First-principles data

At the vdW-DF-cx level, AuNb in No. 62 shows a density of states within about 0.4 eV of the Fermi level of 0.826 states/eV per atom. According to PBE+U, ordered Gd3Ga0.2Al0.8 in No. 146 has a lattice constant a of 11.85 Å and a lattice constant c of 14.26 Å. According to MACE-MPA-0 (machine-learned potential), ordered Hf0.5Ti0.5WSi in No. 38 has a shear modulus (Hill average) of 71.57 GPa, a Young's modulus (Hill average) of 194.4 GPa, a Poisson's ratio (Hill average) of 0.358, a longitudinal speed of sound in a polycrystal of 5.294 km/s, a transverse speed of sound in a polycrystal of 2.487 km/s and an elastic Debye temperature of 333.9 K. At the BEEF-vdW level, TiAlAgTe4 in No. 82 shows a mean electron effective mass of 0.81 m_e. At the PET-OMat-S (machine-learned potential) level, TaCo2Si2 in No. 139 (+2.4% biaxial strain parallel to (100)) shows an energy relative to the unstrained cell of 13.17 meV/atom and a mean in-plane stress, positive in tension of 6.768 GPa. At the PBEsol level, Ti2ZrBa3O9 in No. 25 (remark: doubtful) shows a hole mass (harmonic mean over directions) of 1.286 m_e. At the r2SCAN level, Pd6Ta7 in No. 166 shows a density of 14.77 g/cm³, a mean distance to the nearest neighbour of 2.665 Å, a lattice constant a of 5.175 Å, a lattice constant c of 27.71 Å and a mean distance from the Pd site to its 12 nearest neighbours of 2.803 Å. According to PET-OMat-S (machine-learned potential), Zn2IrSc3 in No. 139 has a volume of 18 Å³/atom. At the PBEsol level, half-Heusler NiTiGe in No. 216 shows a static dielectric constant of 28. At the RPA@PBEsol level, Fe2RuV in No. 123 (remark: doubtful: it includes the strain energy of another functional's geometry) shows a formation energy of 0.0 eV/atom. According to PBEsol, CoCuO4 in Cmmm (remark: doubtful) has a formation energy of -0.6 eV/atom. At the rVV10 level, C4Cl4S3 in No. 2 shows a formation energy of -0.1 eV/atom. According to TASK, mercury sulfide (HgS) in No. 160 has a median energy of the optical transitions of 4.212 eV. At the r2SCAN level, RuCrP in No. 62 shows a lattice constant a of 6.176 Å, a lattice constant b of 3.774 Å, a lattice constant c of 6.889 Å, a density of 7.614 g/cm³, a mean distance to the nearest neighbour of 2.374 Å and a shortest distance from P to its first shell of neighbours of 2.291 Å. At the PBEsol level, O3-type sodium cobalt oxide ([1-100] axis strained uniaxially by +0.5%) shows an energy relative to the unstrained cell of 0.172 meV/atom and a uniaxial stress, positive in tension of 1.416 GPa. At the LDA level, Fe2ZnSi in P4/mmm (+1.5% uniaxial strain along [001]) shows a calculated band gap of 0.0 eV. At the PBEsol level, Cd3Dy in Fm-3m (remark: not the ground state; doubtful: the cells may be in different spin or electronic states, so their differences needn't come from the stated change) shows a density of states within about 0.2 eV of the Fermi level of 2.304 states/eV per atom, a mean Fermi velocity of 1.174 10⁵ m/s and a spin polarisation near the Fermi level of -90.20 %. At the LDA+SOC level, ordered In0.75Al0.25P0.75As0.25 in No. 156 shows a calculated band gap of 0.3 eV. According to optB88-vdW, TaAu3Te4 in No. 111 (remark: doubtful: it includes the strain energy of another functional's geometry) has a formation energy of 0.0 eV/atom. According to PBEsol, CuUBa2O6 in No. 225 has a formation energy of -2.7 eV/atom. At the r2SCAN level, CdRhSr2N in No. 123 shows a density of states within about 0.2 eV of the Fermi level of 0.370 states/eV per atom. At the BEEF-vdW level, La3CuZn2CdSi2 in Amm2 (on the lattice of Sc3CuZn2CdSi2) shows a calculated band gap of 0.0 eV. According to SOGGA11-X, ScIn6GaN8 in P3m1 has an onset of strong absorption (10 per μm) of 3.264 eV, a reflectance at 589 nm of 15.87 %, a refractive index at 589 nm of 2.324, an extinction coefficient at 589 nm of 0.000, a refractive index at 193 nm of 2.716 and an extinction coefficient at 193 nm of 0.594. According to r2SCAN, Ba2In2O5 in C2/m has an onset of strong absorption (10 per μm) of 3.598 eV, a reflectance at 589 nm of 13.23 %, a refractive index at 589 nm of 2.143, an extinction coefficient at 589 nm of 0.001, a refractive index at 193 nm of 2.102 and an extinction coefficient at 193 nm of 0.730.